Computed values

WC predicts that neutral Cu in an interstitial position in ordered Sn0.5Ge2.5N4 (space group Pm, No. 6) (28-atom host supercell, chemical potentials taken from the elemental phases) (remark: doubtful: it includes the strain energy of another functional's geometry) has an energy of formation of 2.07 eV.
DFT-PBE gives a neutral Nb vacancy in GaNb4Se8 (space group F-43m) (26-atom cell, from the pure elements) (remark: doubtful: it includes the strain energy of another functional's geometry) an energy of formation of 2.69 eV.
PBE+D3(BJ) predicts that a neutral Bi vacancy (site 2 of 3) in BiSbTe3 (space group Cm) (40-atom cell, from the pure elements) has an energy of formation of 2.04 eV.
DFT (LDA) predicts that a neutral O vacancy defect (site 3 of 3) in chromium(VI) oxide (CrO3) (space group Ama2, No. 40) (O-rich limit, 32-atom supercell) (remark: doubtful: it includes the strain energy of another functional's geometry) has an energy of formation of 2.22 eV.
DFT (r2SCAN) predicts that a neutral Ga interstitial in GaSc5N6 (space group Pm, No. 6) (24-atom host supercell, chemical potentials taken from the elemental phases) has an energy of formation of 4.66 eV.
DFT-PBE gives neutral H in an interstitial position in indium monochloride (InCl) (space group Cmcm, No. 63) (In-rich limit, 24-atom supercell) (remark: doubtful: it includes the strain energy of another functional's geometry) an energy of formation of 1.63 eV.
MACE-MPA-0 (machine-learned potential) gives a neutral N interstitial in ordered Ta0.5Nb0.5N (space group Imm2, No. 44) (32-atom host supercell, chemical potentials taken from the elemental phases) an energy of formation of 3.26 eV.
DFT-PBE predicts that a neutral Mg vacancy defect in MgZnGe2O6 (space group R3, No. 146) (40-atom host supercell, chemical potentials taken from the elemental phases) has an energy of formation of 8.74 eV.